crystal, symmetry, system, functional, result
Zr4InBi, Cmmm, +2% biaxial strain in the (100) plane, PBEsol, "density of states within about 0.2 eV of the Fermi level 0.783 states/eV per atom; energy relative to the unstrained cell 9.624 meV/atom; mean in-plane stress, positive in tension 3.384 GPa"
ZrCu2Sn, #194, "biaxial ε_∥ = -3.6%, (0001) plane", LDA, density of states within about 0.2 eV of the Fermi level 0.184 states/eV per atom
PtLi5, #12, -, vdW-DF, density of states within about 0.2 eV of the Fermi level 0.387 states/eV per atom
W2ReS6, P-6m2, -, r2SCAN, density of states within about 0.2 eV of the Fermi level 0.400 states/eV per atom
NiAu4, #139, -, rVV10, density of states within about 0.2 eV of the Fermi level 0.489 states/eV per atom
CaFe2C2, #139, -, r²SCAN-L, density of states within about 0.2 eV of the Fermi level 0.549 states/eV per atom
La5SeP4, #166, -, PBEsol, density of states within about 0.2 eV of the Fermi level 0.244 states/eV per atom
NaIn2TiCl6, R-3, -, BLYP, density of states within about 0.2 eV of the Fermi level 0.725 states/eV per atom; spin polarisation near the Fermi level 100 %; largest spin moment on one atom 0.945 μB
TaAuCu, P4/nmm, -, PBEsol, density of states within about 0.2 eV of the Fermi level 0.391 states/eV per atom
ScAuPd4, #216, in the unit cell of ErAuPd4, r2SCAN, density of states within about 0.2 eV of the Fermi level 0.601 states/eV per atom; shear modulus (Hill average) 49.41 GPa; Young's modulus (Hill average) 131.3 GPa; elastic constant C11 181.6 GPa; elastic constant C12 100.4 GPa; elastic constant C44 56.33 GPa
Rh3Ga, Fm-3m, -, LDA, density of states within about 0.2 eV of the Fermi level 2.025 states/eV per atom; mean Fermi velocity 1.611 10⁵ m/s; largest spin moment on one atom 0.001 μB
CoTi2S4, #12, P = 4 GPa, PBEsol, density of states within about 0.2 eV of the Fermi level 0.551 states/eV per atom